[PBEsol] Sc2TiN2O2 (space group P-6m2): electron effective mass = 0.73 m_e
[PBEsol] Eu2O8P2Sr (space group R-3m, #166): electron effective mass = 1.35 m_e